Calculated properties

With SevenNet-l3i5 (machine-learned potential), we obtain for Ru2GeSi [P4/mmm] a lowest optical phonon frequency at Γ (imaginary shown as negative) of 56.85 cm-1. Calculations on Al3PAs2 [P3m1] (+2.4% biaxial strain in the (0001) plane, other dimensions held) with DFT-PBEsol yield a lowest optical phonon frequency at Γ (imaginary shown as negative) of 68.29 cm-1 and a one-third of the trace of the high-frequency dielectric tensor of 9.374. With DFT (r2SCAN), we obtain for C1 Hf2 N1 [P3̄m1] a lowest optical phonon frequency at Γ (imaginary shown as negative) of 135.1 cm-1. Calculations on Co2 Fe3 Mn1 Pt2 [Pmmm] with PET-OMat-S (machine-learned potential) yield a lowest optical phonon frequency at Γ (imaginary shown as negative) of 93.15 cm-1. Calculations on Cs2 O12 Sr1 V4 [P4/mmm] with DFT-PBEsol yield a lowest optical phonon frequency at Γ (imaginary shown as negative) of 28.08 cm-1, a one-third of the trace of the high-frequency dielectric tensor of 3.330, a long-wavelength index of refraction (isotropic average) of 1.825 and a ne − no of -0.041. With PET-OMat-S (machine-learned potential), we obtain for Nb₂CSn MAX phase [P6₃/mmc] a lowest optical phonon frequency at Γ (imaginary shown as negative) of 69.17 cm-1. With DFT-PBEsol, we obtain for WN [P63mc] (-2.4% biaxial strain in the (0001) plane) a lowest optical phonon frequency at Γ (imaginary shown as negative) of 74.99 cm-1. Calculations on Al2 As1 Ga1 Sb2 [Imm2] (under an applied pressure of 1.5 GPa) with DFT-PBEsol yield a lowest optical phonon frequency at Γ (imaginary shown as negative) of 57.81 cm-1. Calculations on InF3 [Pm-3m] (-3% biaxial strain in the (110) plane) with DFT (LDA) (remark: doubtful) yield a lowest optical phonon frequency at Γ (imaginary shown as negative) of 63.64 cm-1. Calculations on HfZr5N6 [C2/m] with PET-MAD-S 1.6 (machine-learned potential) yield a lowest optical phonon frequency at Γ (imaginary shown as negative) of 124.2 cm-1. Calculations on In2 Ni1 [Fm3̄m] with PET-OMat-S (machine-learned potential) yield a lowest optical phonon frequency at Γ (imaginary shown as negative) of 128.1 cm-1. Calculations on S2 Sn1 Sr1 [Pmm2] with PW91 yield a lowest optical phonon frequency at Γ (imaginary shown as negative) of -76.76 cm-1.